Task: estimate the rVV10 result for Nb$_{3}$SeTe$_{8}$ [#12] (+2.25% [100]/[010] shear strain).
Answer: min. optical phonon freq. at Γ (imag. as negative) -31.47 cm^-1

Task: estimate the DFT (PBEsol) result for ZrAuAl$_{2}$ [#123].
Answer: min. optical phonon freq. at Γ (imag. as negative) 88.30 cm^-1

Task: estimate the DFT (PBEsol) result for VFe$_{4}$AlSi$_{2}$ [#166].
Answer: min. optical phonon freq. at Γ (imag. as negative) 196.0 cm^-1

Q: What does PET-OMat-S (machine-learned potential) give for SnPt3Ge2 [P6/mmm] (on the lattice of SnCo3Ge2)?
A: The min. optical phonon freq. at Γ (imag. as negative) is -95.13 cm^-1.

Task: estimate the DFT (PBEsol) result for AgMg$_{2}$GaS$_{4}$ [#121].
Answer: min. optical phonon freq. at Γ (imag. as negative) 60.14 cm^-1, relative permittivity ε$_{r}$ (electronic contribution, averaged over directions) 5.405, orientation-averaged phonon thermal conductivity at 300 K 3.542 W/m-K, κ$_{L}$ (⊥ c, 300 K) 3.739 W/m-K, c-axis phonon thermal conductivity κ$_{ph}$ at T = 300 K 3.149 W/m-K and isotropic average of the lattice thermal conductivity tensor at 300 K in the absence of isotopic disorder 3.573 W/m-K

Task: estimate the DFT (PBEsol) result for Rb$_{2}$H$_{2}$Te [#15].
Answer: min. optical phonon freq. at Γ (imag. as negative) -109.7 cm^-1, relative permittivity ε$_{r}$ (electronic contribution, averaged over directions) 3.658 and long-wavelength index of refraction (isotropic average) 1.913

Task: estimate the SevenNet-0 (machine-learned potential) result for RuNiCu [#99].
Answer: min. optical phonon freq. at Γ (imag. as negative) 65.21 cm^-1

Task: estimate the HSE06 hybrid DFT result for TiAlC2 [P-6m2].
Answer: min. optical phonon freq. at Γ (imag. as negative) 208.8 cm^-1

Task: estimate the PET-OMat-S (machine-learned potential) result for Bi$_{2}$O$_{2}$S [#164].
Answer: min. optical phonon freq. at Γ (imag. as negative) 64.65 cm^-1

Q: What does DFT (PBEsol) give for Co3Ni [Pm-3m]?
A: The min. optical phonon freq. at Γ (imag. as negative) is 183.4 cm^-1.

Task: estimate the MACE-MPA-0 (machine-learned potential) result for IrRuGe4 [P4/mmm].
Answer: min. optical phonon freq. at Γ (imag. as negative) 61.52 cm^-1

Q: What does r2SCAN meta-GGA give for CdN$_{2}$ [#191]?
A: The min. optical phonon freq. at Γ (imag. as negative) is 39.31 cm^-1.

Q: What does PET-OMat-S (machine-learned potential) give for Na$_{6}$In$_{2}$As$_{3}$P [#8]?
A: The min. optical phonon freq. at Γ (imag. as negative) is -34.85 cm^-1.

Task: estimate the vdW-DF3-opt2 result for CsCuC2 [P4/mmm].
Answer: min. optical phonon freq. at Γ (imag. as negative) 27.29 cm^-1

Task: estimate the r2SCAN meta-GGA result for Sc$_{6}$AlN$_{7}$ [#71] ((001)-plane biaxial strain: +1.6%).
Answer: min. optical phonon freq. at Γ (imag. as negative) -171.8 cm^-1

Task: estimate the CHGNet 0.3.0 (machine-learned potential) result for Hf$_{2}$Se [#194].
Answer: min. optical phonon freq. at Γ (imag. as negative) 28.82 cm^-1

Task: estimate the DFT-LDA result for GaAsS4 [I-4] (remark: doubtful: it relaxed to a cell whose proportions differ from the given one's by over 8%).
Answer: min. optical phonon freq. at Γ (imag. as negative) 80.97 cm^-1

Task: estimate the DFT (PBEsol) result for Na2TlNbO4 [I-42m] (-3% biaxial strain in the (001) plane, other dimensions held).
Answer: min. optical phonon freq. at Γ (imag. as negative) 40.85 cm^-1, relative permittivity ε$_{r}$ (electronic contribution, averaged over directions) 4.083, long-wavelength index of refraction (isotropic average) 2.021 and optical anisotropy Δn (n$_{e}$ − n$_{o}$) -0.049

Q: What does DFT (PBEsol) give for GaAl$_{2}$BP$_{4}$ [#160] (+2.4% (0001) biaxial strain, out-of-plane dimension fixed)?
A: The min. optical phonon freq. at Γ (imag. as negative) is 76.02 cm^-1.

Q: What does r2SCAN meta-GGA give for TiNb2 [Cmcm]?
A: The min. optical phonon freq. at Γ (imag. as negative) is 67.54 cm^-1.

Task: estimate the optB88-vdW result for NiAuIn [F-43m].
Answer: min. optical phonon freq. at Γ (imag. as negative) 120.6 cm^-1

Task: estimate the r²SCAN+D4 result for Ba2CaO3 [C2/c] (+3.6% shear strain between [001] and [010]).
Answer: min. optical phonon freq. at Γ (imag. as negative) 45.24 cm^-1, relative permittivity ε$_{r}$ (electronic contribution, averaged over directions) 3.725 and long-wavelength index of refraction (isotropic average) 1.930

Task: estimate the HISS result for Al$_{4}$N$_{3}$P [#6] ((001)-plane biaxial strain: +3%).
Answer: min. optical phonon freq. at Γ (imag. as negative) 184.3 cm^-1

Task: estimate the DFT (PBEsol) result for Na2LaBiTeS3 [Pm] (-0.5% uniaxial strain along [001]).
Answer: min. optical phonon freq. at Γ (imag. as negative) 48.36 cm^-1, relative permittivity ε$_{r}$ (electronic contribution, averaged over directions) 7.624 and long-wavelength index of refraction (isotropic average) 2.761

Task: estimate the DFT (PBEsol) result for YScO$_{3}$ [#74] (under 10 GPa pressure).
Answer: min. optical phonon freq. at Γ (imag. as negative) -120.9 cm^-1, relative permittivity ε$_{r}$ (electronic contribution, averaged over directions) 4.799 and long-wavelength index of refraction (isotropic average) 2.191

Task: estimate the PET-MAD-S 1.6 (machine-learned potential) result for Zn$_{4}$Al [#12].
Answer: min. optical phonon freq. at Γ (imag. as negative) 110.2 cm^-1

Q: What does MACE-MPA-0 (machine-learned potential) give for Cd$_{6}$STe$_{5}$ [#12]?
A: The min. optical phonon freq. at Γ (imag. as negative) is -43.11 cm^-1.

Q: What does r2SCAN meta-GGA give for In$_{4}$N$_{2}$PAs [#6]?
A: The min. optical phonon freq. at Γ (imag. as negative) is 43.33 cm^-1.

Q: What does PET-OMat-S (machine-learned potential) give for Mo4CuPt3 [Amm2]?
A: The min. optical phonon freq. at Γ (imag. as negative) is 91.85 cm^-1.

Task: estimate the r2SCAN meta-GGA result for ordered AlAs$_{0.4}$Sb$_{0.6}$ [#119] ((001)-plane biaxial strain: -1%).
Answer: min. optical phonon freq. at Γ (imag. as negative) 56.89 cm^-1, orientation-averaged phonon thermal conductivity at 300 K 38.66 W/m-K, κ$_{L}$ (⊥ c, 300 K) 44.53 W/m-K and isotropic average of the lattice thermal conductivity tensor at 300 K in the absence of isotopic disorder 39.58 W/m-K

Task: estimate the DFT (PBEsol) result for TiTa2B4 [Immm].
Answer: min. optical phonon freq. at Γ (imag. as negative) 155.0 cm^-1, e-ph coupling constant 0.194 and electron MFP at 300 K 20.49 nm

Q: What does DFT-LDA give for delafossite AgInO2 [R-3m] (+2.4% uniaxial strain along [1-100], other dimensions held)?
A: The min. optical phonon freq. at Γ (imag. as negative) is 79.69 cm^-1.